Computed values

## MgLaZn2In [I-4m2], (100) surface plane, thickness t = 6.6 Å
HSE12+SOC results
remark: doubtful: it includes the strain energy of another functional's geometry
γ_surf: 1.11 J m⁻²